First-principles data

Within DFT-r2SCAN, ZrSnSe4 (space group P-3m1) is found to have an average volume per atom of 27.3 Å^3/atom.
Ag4HfTe4 (space group I-42m) was studied in PBEsol, with HSE06's band energies, where its ρ$_{acoustic}$/ρ$_{total}$ for holes, to the nearest 5% equals 0.00 %, its momentum scattering time of holes equals 46 fs, its c-axis hole mobility (tetragonal, trigonal or hexagonal crystal) equals 87 cm2/V·s, its μ$_{h}$ (best axis, full matrix elements) equals 110 cm2/V·s, its abs(S) at n$_{h}$ = 10¹⁸ cm⁻³ (same model) equals 470 μV K⁻¹ and its hole density-of-states effective mass (HSE06 bands) equals 1.15 m0.
Within r2SCAN+rVV10, Dy3Ni6Ga2 (space group Im-3m) is found to have an energy width of the hyperbolic regime of 0.00 eV, a chroma C* of 12, a L* colour parameter of 85, a redness (a*) of -3, a CIELAB b* of 12 and a minimum plasma energy over polarizations of 2.19 eV.
Within DFT-HSE06, Rb$_{2}$Hg(TeO$_{3}$)$_{2}$ (space group C2/m) is found to have an average volume per atom of 20.4 Å^3/atom.